At the DFT (r2SCAN) level, La₃CuAl₅ in P6̄2m shows a density of 4.71 g/cc, a formation energy with respect to competing phases of 55 meV/atom, an E_coh of 4.18 eV per atom and a D(EF) of 0.59 per eV per atom.
According to DFT (r2SCAN), Cu₃SnS₄ in I4̄2m has a density of 4.73 g/cc, a formation energy with respect to competing phases of -19 meV/atom, an E_coh of 3.78 eV per atom and a D(EF) of 0.48 per eV per atom. In the lab, Cu3SnS4 (I-42m) shows a density of 4.56 g/cm³ (kuramite, calculated from cell, X-ray).